We ran HSE06 ΔSCF on r2SCAN+rVV10 geometries on a C atom (bonded to 3 H and Si; one of 3 alike) of intact adsorbed SiMe3(OMe) on dried amorphous SiO<sub>2</sub> surface with strained, exposed Si and a free OH density of 1.4 nm⁻² (surface coverage 0.69 nm⁻²) (remark: not checked against measurements; one small patch, and a learned potential made the glass; the surface is metastable, as it has a lower form) and found that its core-level C 1s binding-energy shift (relative to C bonded to 3 H and Si in gaseous SiMe3(OMe)) is 0.91 eV.